KMnF2Cl2 (space group P4/mmm) by r2SCAN-L => formation energy -2.19 eV/atom
Ga3BAsBi3 (space group #8) by r2SCAN => formation energy 0.12 eV/atom
SrHfPt2 (space group P4/mmm) by LDA => formation energy -0.98 eV/atom
CdPtH6 (space group R-3) by RPA@PBEsol (remark: doubtful: it includes the strain energy of another functional's geometry) => formation energy 0.17 eV/atom